Computed values

Formula & Space group & Theory & Remark & Mixing energy relative to FeAl and NiAl in the Pm-3m structure [meV per atom] \\
\hline
FeNi2Al3 & P-3m1 & PBE & doubtful: it includes the strain energy of another functional's geometry & 10.13 \\